First-principles data

| Formula | Space group | System | Functional | Remark | Result |
|---|---|---|---|---|---|
| magnesium aluminate spinel | - | Be at the Al position | r2SCAN | - | unpaired electrons (charge 0) 1; unpaired electrons (charge -1) 0.0 |
| zinc-blende cadmium sulfide | - | As in an interstitial position | r2SCAN | the spin is unsure; a lower state may be missing | unpaired electrons (charge +2) 1; unpaired electrons (charge +1) 0.0; unpaired electrons (charge 0) 1; local moment on the As atom (charge +2, in its PAW sphere) 0.28 μB; local moment on the As atom (charge 0, in its PAW sphere) 0.28 μB |
| α-Ga2O3 | R-3c | B on O's site | r2SCAN | - | unpaired electrons (charge +5) 0.0; unpaired electrons (charge +3) 0.0; unpaired electrons (charge -1) 0.0; unpaired electrons (charge -2) 1; local moment on the B atom (charge -2, in its PAW sphere) 0.29 μB |
| rhombohedral yttrium oxyfluoride | R-3m | W in an interstitial position | r2SCAN | the spin is unsure; a lower state may be missing | unpaired electrons (charge +6) 0.0; unpaired electrons (charge +5) 1; unpaired electrons (charge +4) 2; unpaired electrons (charge +3) 1; unpaired electrons (charge +2) 0.0; unpaired electrons (charge +1) 1 |
| Si2ON2 | Cmc21 | interstitial B | r2SCAN | the spin is unsure; a lower state may be missing | unpaired electrons (charge -3) 0.0; local moment on the B atom (charge +2, in its PAW sphere) 0.45 μB; local moment on the B atom (charge 0, in its PAW sphere) 0.06 μB; local moment on the B atom (charge -2, in its PAW sphere) 0.22 μB |
| hexagonal germanium dioxide | - | H at the O position | r2SCAN | - | unpaired electrons (charge +1) 0.0; unpaired electrons (charge 0) 1; unpaired electrons (charge -1) 0.0; local moment on the H atom (charge 0, in its PAW sphere) -0.01 μB |
| cubic diamond (carbon) | - | substitutional La dopant | r2SCAN | - | unpaired electrons (charge +2) 1; unpaired electrons (charge +1) 0.0; unpaired electrons (charge 0) 1; unpaired electrons (charge -1) 0.0; local moment on the La atom (charge +2, in its PAW sphere) 0.20 μB; local moment on the La atom (charge 0, in its PAW sphere) 0.19 μB |
| zinc-blende indium arsenide | F-43m | Cu at the In position | r2SCAN+rVV10 | the spin is unsure | unpaired electrons (charge -1) 1 |
| ordered Hf0.5Zr0.5O2 | Cmmm | N at the O position, on the 4g site with 1 Hf + 2 Zr neighbours at a mean 2.10 Å | r2SCAN | - | unpaired electrons (charge +5) 0.0; unpaired electrons (charge 0) 1; unpaired electrons (charge -1) 0.0; local moment on the N atom (charge 0, in its PAW sphere) 0.53 μB |
| 2H-WSe2 | P63/mmc | interstitial Mg | r2SCAN+rVV10 | a lower state may be missing | unpaired electrons (charge +2) 0.0; unpaired electrons (charge +1) 1; unpaired electrons (charge 0) 0.0; local moment on the Mg atom (charge +1, in its PAW sphere) 0.05 μB |
| β-Si3N4 | P63/m | Pt on Si's site | r2SCAN | the spin is unsure | unpaired electrons (charge +2) 0.0; unpaired electrons (charge +1) 1; unpaired electrons (charge -3) 1; unpaired electrons (charge -4) 0.0; local moment on the Pt atom (charge +1, in its PAW sphere) 0.38 μB; local moment on the Pt atom (charge -3, in its PAW sphere) 0.48 μB |
| ZnInGaO4 | R3m | interstitial Fe | r2SCAN | a lower state may be missing | unpaired electrons (charge +2) 4; unpaired electrons (charge +1) 3; local moment on the Fe atom (charge +2, in its PAW sphere) 3.53 μB; local moment on the Fe atom (charge +1, in its PAW sphere) 3.03 μB |
| ordered Mg0.125Zn0.875Se | F-43m | Zr at the Mg position, an ordered alloy | r2SCAN | the spin is unsure | unpaired electrons (charge +2) 0.0; unpaired electrons (charge +1) 1; unpaired electrons (charge 0) 2; local moment on the Zr atom (charge +1, in its PAW sphere) 0.65 μB; local moment on the Zr atom (charge 0, in its PAW sphere) 1.16 μB |
| ferroelectric lithium tantalate | - | W at the Li position | r2SCAN | the spin is unsure | unpaired electrons (charge +5) 0.0; unpaired electrons (charge +4) 1; unpaired electrons (charge +3) 2; unpaired electrons (charge +2) 3; unpaired electrons (charge +1) 2; unpaired electrons (charge -1) 0.0 |
| ordered Ga0.125Al0.875N | Cm | B in an interstitial position, an ordered alloy | r2SCAN | the spin is unsure; a lower state may be missing | unpaired electrons (charge +3) 0.0; unpaired electrons (charge +2) 1; unpaired electrons (charge +1) 0.0; unpaired electrons (charge 0) 1; unpaired electrons (charge -1) 0.0; local moment on the B atom (charge +2, in its PAW sphere) 0.31 μB |
| ordered In0.125Al0.875N | Cm | Zr at the Al position, an ordered alloy, on the 4b site with 4 N neighbours at a mean 1.90 Å | r2SCAN | - | unpaired electrons (charge +1) 0.0; unpaired electrons (charge 0) 1 |